PBEsol ΔSCF on r2SCAN+rVV10 geometries predicts that a C atom (in C2H6Al; bonded to 3 H and Al; one of 2 alike) of the adsorbed product of the step O-H* + AlMe3 → O-AlMe2* + CH4 on hydroxylated α-Al2O3(0001) (15.3 bridging OH/nm²) (coverage 0.73 per nm²) (remark: not checked against measurements; the product may have lower forms) has a C 1s core-level shift with respect to C bound to 3 H and Al in gaseous TMA of -2.50 eV. HSE06 ΔSCF on r2SCAN geometries gives the F_C-P_Si associate in 4H-silicon carbide (4H polytype, charge +2, on the C site with 4 Si at 1.89 Å and the Si site with 4 C at 1.89 to 1.90 Å, atom: C with 1 P at 1.87 Å and 3 Si at 1.90 to 1.91 Å, 1.9 Å from the defect) (remark: such values missed their lab check) a C 1s BE shift referenced to the same crystallographic site in the pristine host of 1.26 eV and a ΔEB(C 1s) relative to the perfect-crystal C site average of 1.28 eV.